Simulation summary

Crystal, Space group, Case, Theory, Remark, Result
BaPtGa (100) surface, "P4/nmm, #129", 9.3 Å film, HSE06, -, calculated band gap 0.00 eV
ScPt₂Zn₂Ga₂, "R3̄m, #166", -, r2SCAN+D3(BJ)-ATM+SOC, -, density of states N(E) averaged over approximately E_F ± 0.4 eV 0.391 states/eV per atom
Ca₂Zn₇Al, "P4̄m2, #115", "Ta replacing Ca, 1 in 8", PBEsol, -, substitutional energy 2.47 eV
Hf₅S₈, "R3̄m, #166", "Br replacing S (3-fold site), 1 in 16", PBEsol, -, substitutional energy 0.57 eV
La₃Ru₂Sn₇, "P2/m, #10", "Ga replacing Sn (site 2 of 4), 1 in 14", PBEsol, -, substitutional energy 0.25 eV
AlSb, P42/mnm, "(110) surface, 13.3 Å film", LDA, doubtful: it includes the strain energy of another functional's geometry, surface energy γ 0.70 J/m²
Mg₃Pt₃Zn₂, "P6₃/mcm, #193", "Hg replacing Zn, 1 in 8", r2SCAN, -, density of states N(E) averaged over approximately E_F ± 0.4 eV 0.323 states/eV per atom
TiAuCuIn, F-43m, -, PBEsol, without LO-TO splitting, highest-frequency Γ mode without LO–TO splitting 178 cm^-1
CsPO₂H₂ (100) surface, "Pnma, #62", 12.7 Å film, PBEsol, -, EA 0.80 eV
LaYAl₂, "Fm3̄m, #225", -, r2SCAN+rVV10, -, density of states N(E) averaged over approximately E_F ± 0.4 eV 0.382 states/eV per atom
TiNbMo₆, "P4/mmm, #123", "Mn replacing Mo (site 2 of 3), 1 in 24", HSE06, -, substitutional energy 2.62 eV
PdAuSnBi, P3m1, "(11-20) surface, 8.6 Å film", BLYP, doubtful: it includes the strain energy of another functional's geometry, surface energy γ 0.46 J/m²
CsKSiH₆, "F4̄3m, #216", "neutral K self-interstitial, 72-atom cell, from the pure elements", LDA, doubtful: it includes the strain energy of another functional's geometry, formation energy 0.07 eV
InGa₅Te₃Se₃, "Cm, #8", "2D sheet, 1 layer", MS-PBEl, doubtful, VBM depth below vacuum 5.20 eV
Zr₆Ru₅Pd (001) surface, "Immm, #71", 13.8 Å film, WC, doubtful: it includes the strain energy of another functional's geometry, surface energy γ 2.28 J/m²
ScCoBN, "P4/nmm, #129", "Bi replacing Sc, 1 in 8", r2SCAN, -, substitutional energy 7.02 eV
Mg₅Zn₃O₈, "F222, #22", "neutral vacancy on the Mg sublattice (site 1 of 3), 32-atom cell", r2SCAN, doubtful, total spin moment m_s of the cell 2 μB
PtCoO₂ delafossite, -, "Re replacing Co, 1 in 7", r2SCAN, doubtful, density of states N(E) averaged over approximately E_F ± 0.4 eV 0.339 states/eV per atom; spin polarization P close to the Fermi level -25.97 %; total spin moment m_s of the cell 2.243 μB
Ni₈SnAs₂ (001) surface, "P1̄, #2", 12.0 Å film, HSE12s, -, calculated band gap 0.00 eV
RhPt (101̄1) surface, "R3̄m, #166", 7.0 Å film, r2SCAN+SOC, -, density of states N(E) averaged over approximately E_F ± 0.2 eV 1.599 states/eV per atom
CrMo₂CN₂, "P6̄m2, #187", "P replacing N, 1 in 8", r2SCAN, "doubtful: the cells may be in different spin or electronic states, so their differences needn't come from the stated change", substitutional energy 0.67 eV
Ir₃Zn₂Ga (010) surface, "Cmmm, #65", 6.4 Å film, r2SCAN, -, surface energy γ 2.02 J/m²
Ra₂CaWO₆ (110) surface, "Fm3̄m, #225", 12.0 Å film, HSE06, -, EA 2.17 eV
Ba3Pd4Zn4, I-43m, -, PBEsol, -, Poisson's ratio ν_H in the Hill approximation 0.344; aggregate compressional wave velocity V_P 3.647 km s⁻¹; polycrystalline transverse sound velocity 1.781 km s⁻¹; θ_D from elastic constants 210.6 K
Nb₅Au (100) surface, "Cmmm, #65", 6.9 Å film, PBEsol, -, density of states N(E) averaged over approximately E_F ± 0.2 eV 1.267 states/eV per atom
Pt₂GeBi, "Pbcm, #57", -, r2SCAN, -, average volume per atom 20.0 A^3/atom
Cd₂P₃I, "C2/c, #15", "Br replacing I, 1 in 6", HSE06, doubtful: it includes the strain energy of another functional's geometry, substitutional energy -0.46 eV
Pd₇GaAs₂, "I4/mmm, #139", -, PBEsol, -, density of states N(E) averaged over approximately E_F ± 0.4 eV 0.360 states/eV per atom
MgHgZn4S6, P3m1, -, revPBE0, -, calculated widest gap in the density of states around E_F 2.865 eV; calculated electronic gap between occupied and empty levels 2.865 eV
Mn₄CuO₈ (100) surface, "C2/m, #12", 3.8 Å film, PBEsol, -, magnetic moment 1.00 μB/atom
Pd₄AuCu (110) surface, "P4/mmm, #123", 11.7 Å film, r2SCAN, -, surface energy γ 1.65 J/m²
Y2Sc3InN6, P2/m, "neutral Sc-on-Y antisite, 24-atom cell", optB88-vdW, -, calculated widest gap in the density of states around E_F 0.638 eV; calculated electronic gap between occupied and empty levels 0.638 eV